First-principles data

According to PBEsol, wurtzite GaP (+1% [11-20] uniaxial strain) has a frequency of the lowest Γ-point optical mode (negative values denote imaginary frequencies) of 73.23 cm⁻¹.
According to GFN1-xTB (tight binding), ordered Sn0.25Si0.25Ge0.5 in P3m1, No. 156 (+1.2% [11-20] uniaxial strain) has a frequency of the lowest Γ-point optical mode (negative values denote imaginary frequencies) of 29.74 cm⁻¹.
According to GFN1-xTB (tight binding), wurtzite AlAs in P63mc has a frequency of the lowest Γ-point optical mode (negative values denote imaginary frequencies) of 38.16 cm⁻¹.
At the PET-OMat-S (machine-learned potential) level, tetragonal SrTiO3 in I4/mcm (-1% uniaxial strain along [001]) shows a frequency of the lowest Γ-point optical mode (negative values denote imaginary frequencies) of -140.5 cm⁻¹.
According to PBE, ordered InGa0.5Al0.5O3 in P-6m2, No. 187 (biaxially strained by -4.5% in the (0001) plane) has a frequency of the lowest Γ-point optical mode (negative values denote imaginary frequencies) of 83.54 cm⁻¹, a mean clamped-ion dielectric constant of 4.119, a static refractive index n(0) averaged over directions of 2.030 and a linear birefringence (e-ray index minus o-ray index) of -0.003.
At the PBE level, TiAgAl2 in P4/mmm shows a frequency of the lowest Γ-point optical mode (negative values denote imaginary frequencies) of 142.2 cm⁻¹.
According to MACE-MPA-0 (machine-learned potential), ThHg2 in P63/mmc, No. 194 (biaxially strained by -3.6% in the (10-10) plane) has a frequency of the lowest Γ-point optical mode (negative values denote imaginary frequencies) of 42.96 cm⁻¹.
At the PET-OMat-S (machine-learned potential) level, Ru4N in Pm-3m (on the lattice of Fe4N) shows a frequency of the lowest Γ-point optical mode (negative values denote imaginary frequencies) of -148.3 cm⁻¹.
At the Tersoff (force field) level, Si-XII shows a frequency of the lowest Γ-point optical mode (negative values denote imaginary frequencies) of 142.5 cm⁻¹.
According to GFN1-xTB (tight binding), Ni6MoSi6 in P6/mmm (+2.4% biaxial strain in the (0001) plane) has a frequency of the lowest Γ-point optical mode (negative values denote imaginary frequencies) of -109.9 cm⁻¹.
According to PBE, HfZrN2 in P4/mmm (+3% biaxial strain in the (001) plane) has a frequency of the lowest Γ-point optical mode (negative values denote imaginary frequencies) of 156.3 cm⁻¹.
At the PET-OMat-S (machine-learned potential) level, AgCaAlAs2 in Pmmm, No. 47 shows a frequency of the lowest Γ-point optical mode (negative values denote imaginary frequencies) of -121.4 cm⁻¹.
According to PET-OMAD-S (machine-learned potential), Ba2LaNbO6 in C2/m, No. 12 (-3.6% biaxial strain in (001), no Poisson relaxation) has a frequency of the lowest Γ-point optical mode (negative values denote imaginary frequencies) of 96.48 cm⁻¹.
According to PBEsol, GeSi2 in Imm2, No. 44 (+1.6% biaxial strain in (001), no Poisson relaxation) has a frequency of the lowest Γ-point optical mode (negative values denote imaginary frequencies) of 100.8 cm⁻¹.
According to PET-MAD-S 1.6 (machine-learned potential), K4GeCS6 in P-62m has a frequency of the lowest Γ-point optical mode (negative values denote imaginary frequencies) of 31.35 cm⁻¹.
According to LDA, MnCoSe in F-43m (on the lattice of MnCoTe) has a frequency of the lowest Γ-point optical mode (negative values denote imaginary frequencies) of 141.1 cm⁻¹.
According to WC, YScN2 in P4/mmm, No. 123 ([001], [110] shear strain component = +3.6%) has a frequency of the lowest Γ-point optical mode (negative values denote imaginary frequencies) of -167.6 cm⁻¹.
According to PET-OMat-S+D3(BJ) (machine-learned potential), AlGa2N3 in P-3m1 has a frequency of the lowest Γ-point optical mode (negative values denote imaginary frequencies) of 139.0 cm⁻¹.
According to PET-OMat-S (machine-learned potential), La2NiSiTe6 in P4/mmm, No. 123 has a frequency of the lowest Γ-point optical mode (negative values denote imaginary frequencies) of -108.5 cm⁻¹.
According to PBEsol, theta-CuGa2 (biaxially strained by +1.5% in the (001) plane) has a frequency of the lowest Γ-point optical mode (negative values denote imaginary frequencies) of 59.14 cm⁻¹.
According to PET-OMat-S (machine-learned potential), CuMgSe2 in R3m, No. 160 has a frequency of the lowest Γ-point optical mode (negative values denote imaginary frequencies) of 48.98 cm⁻¹.
At the MACE-MPA-0 (machine-learned potential) level, ordered MgSe0.25Te0.375S0.375 in Pm, No. 6 shows a frequency of the lowest Γ-point optical mode (negative values denote imaginary frequencies) of 39.05 cm⁻¹.
At the SevenNet-l3i5 (machine-learned potential) level, ordered Ga0.75Al0.25Sb0.5As0.5 in P-4m2, No. 115 shows a frequency of the lowest Γ-point optical mode (negative values denote imaginary frequencies) of 53.85 cm⁻¹.
According to AM05, KMgScN2 in P-4m2, No. 115 (+0.8% [001] uniaxial strain) has a frequency of the lowest Γ-point optical mode (negative values denote imaginary frequencies) of 53.74 cm⁻¹.
At the PBE level, rutile MgF2 in P42/mnm (-0.8% uniaxial strain along [110]) shows a frequency of the lowest Γ-point optical mode (negative values denote imaginary frequencies) of 88.77 cm⁻¹, a mean clamped-ion dielectric constant of 1.973 and a static refractive index n(0) averaged over directions of 1.405. Experiment gives unstrained MgF2 (P42/mnm) a refractive index of 1.35 (at 4300 nm, Irtran-1). Experiment gives unstrained MgF2 (rutile, P42/mnm) an electronic permittivity of 1.91.
At the PET-OMAD-S (machine-learned potential) level, NbN in I41md, No. 109 (biaxially strained by -0.75% in the (001) plane) shows a frequency of the lowest Γ-point optical mode (negative values denote imaginary frequencies) of 195.1 cm⁻¹.
At the GFN1-xTB (tight binding) level, rock-salt TiN in Fm-3m (+4.5% shear strain between [001] and [110]) shows a frequency of the lowest Γ-point optical mode (negative values denote imaginary frequencies) of 283.8 cm⁻¹.
At the LDA level, Li2SrGeS4 in I-42m, No. 121 (biaxially strained by +1.6% in the (001) plane) shows a frequency of the lowest Γ-point optical mode (negative values denote imaginary frequencies) of 103.4 cm⁻¹, a mean clamped-ion dielectric constant of 5.298 and a static refractive index n(0) averaged over directions of 2.302.
According to r²SCAN, Lu in P63/mmc (-2.25% uniaxial strain along [0001]) (remark: doubtful: the pseudopotential, basis or grid may have caused an error) has a frequency of the lowest Γ-point optical mode (negative values denote imaginary frequencies) of 74.88 cm⁻¹.
At the CHGNet 0.3.0+D3(BJ) (machine-learned potential) level, CrF2 in P21/c shows a frequency of the lowest Γ-point optical mode (negative values denote imaginary frequencies) of 82.73 cm⁻¹.
According to MACE-MPA-0 (machine-learned potential), Pb2HfRuO6 in Fm-3m, No. 225 has a frequency of the lowest Γ-point optical mode (negative values denote imaginary frequencies) of -110.8 cm⁻¹.
According to PET-OMat-S (machine-learned potential), a two-dimensional crystal of ordered In0.5Ga0.5Se (isotropic in-plane strain of +2.4%) has a frequency of the lowest Γ-point optical mode (negative values denote imaginary frequencies) of 43.00 cm⁻¹.